According to RPBE on rescaled r2SCAN geometries, a free-standing (101) slab, 1.12 nm thick, of Al2 Cu1 (space group I4/mcm) (18 atomic layers, both faces Al-terminated and cut 0.34 Å above the next Cu layer, with 4.3 N atoms/nm² adsorbed in an ordered layer on the top face, 300 K, current along [1-1-1]) (remark: not checked against measurements; partly reconstructed from the ideal cut) has a width-normalized ballistic conductance of 6.36 G₀/nm, a Sharvin conductance per unit cross section GSh/A of 0.430 ×10¹⁵ S/m², a ballistic conductance per area normalized to the bulk value of 0.443 and a fraction of bulk conductivity at the same constant scattering time of 0.256.